DFT results

With r2SCAN+rVV10, we obtain for ThCBr (space group P2$_1$/c) a mass density of 7.62 g/cm3, a formation energy with respect to competing phases of -86 meV/atom, a cohesive energy of the solid of 6.44 eV/atom and a Fermi-level density of states of 0.20 per eV per atom. Calculations on BeMnO3 (space group R-3c) with r2SCAN+U yield a mass density of 4.50 g/cm3 and a formation energy with respect to competing phases of 132 meV/atom. With r2SCAN, we obtain for ScRe (space group Pm-3m) a mass density of 11.28 g/cm3, a formation energy with respect to competing phases of 516 meV/atom, a cohesive energy of the solid of 5.55 eV/atom and a Fermi-level density of states of 1.50 per eV per atom. With r2SCAN, we obtain for L21 Pd$_2$TiAl a mass density of 7.98 g/cm3, a formation energy with respect to competing phases of -37 meV/atom, a cohesive energy of the solid of 4.89 eV/atom and a Fermi-level density of states of 0.82 per eV per atom. Calculations on Pa$_4$C$_3$ (space group R$\bar{3}$m) with r2SCAN yield a mass density of 12.94 g/cm3, a formation energy with respect to competing phases of 38 meV/atom, a cohesive energy of the solid of 7.36 eV/atom and a Fermi-level density of states of 0.88 per eV per atom. With PBE, we obtain for LiBH$_4$ (lithium borohydride) (space group R3m) a mass density of 0.69 g/cm3, a formation energy with respect to competing phases of 22 meV/atom and a cohesive energy of the solid of 3.14 eV/atom. Measurements on LiBH4 (Pnma) find a density of 0.68 g/cm³. With r2SCAN+rVV10, we obtain for CoTaTe (space group P4/nmm) a mass density of 10.26 g/cm3, a cohesive energy of the solid of 5.23 eV/atom and a Fermi-level density of states of 0.736 per eV per atom. With r2SCAN, we obtain for GdMg$_2$Ag$_4$ (space group I4/mmm) a mass density of 7.59 g/cm3, a cohesive energy of the solid of 2.93 eV/atom and a Fermi-level density of states of 0.50 per eV per atom.